Crystal	Case	Theory	Remark	Hf 4f7/2 binding energy (referenced to the vacuum level of the adsorbate-free surface, calibrated to one measured line) [eV]
pristine monoclinic HfO$_2$($\bar{1}$11)	surface Hf atom (bonded to 6 O, and to O of the adsorbate; 1.3 Å below the adsorbate-free surface's top heavy atom) beside intact adsorbed CF3COOH, coverage 0.76 per nm²	PBEsol ΔSCF on r²SCAN+rVV10 geometries	its lab check passed, but had no case like this; its calibration, in a metal, may not carry over; at best metastable, as a reacted form is lower; a bond of the surface opens; less sure for a transition metal in a compound	21.37